| Formula | Space group | System | Theory | Result |
|---|---|---|---|---|
| CuAu3 (111) surface | Pm-3m | 4.6 Å film | PBEsol | average DOS within approximately ±0.2 eV of the Fermi level 0.316 states/eV per atom |
| PbS | - | atomically thin sheet | LAK | VBM depth below vacuum 4.36 eV |
| ZnHgCdTe3 | P1 | As substitutional on Te (As_Te) (site 1 of 6), 1 in 18 | PET-MAD-S 1.6+D3(BJ) (machine-learned potential) | substitutional energy 0.98 eV |
| MoTa3Se8 | Cm | P substitutional on Se (P_Se) (site 7 of 8), 12.5% P | r2SCAN+D3(BJ) | cell length a 25.57 Å; lattice parameter b 3.405 Å; length of lattice vector c 5.937 Å; mean dopant–neighbour distance over the 3 closest atoms 2.436 Å; change in average atomic volume -0.765 % |